formula	system	functional	remark	NQCC C_Q for ¹⁷O [MHz]	η (EFG)
amorphous InGaZnO4 of low density (5.24 g/cm³)	O atom (neighbours Ga at 1.81 Å (which has 4 O), Ga at 1.86 Å (3 O), In at 2.39 Å (4 O); 3.21 Å from the defect) at an O vacancy holding one H (charge -1; as H on metal; the missing O was bonded to 2 Ga and 1 Zn; nearest metals Ga at 2.0 Å, Ga at 2.2 Å, In at 2.6 Å, Zn at 2.6 Å and Ga at 3.3 Å)	LAK on r2SCAN geometries	such values missed their lab check; a learned potential made the glass; it may ionize in a larger cell; metals trap two of the electrons, and in HSE06 such forms are almost never as stable as charge +1	4.12	0.52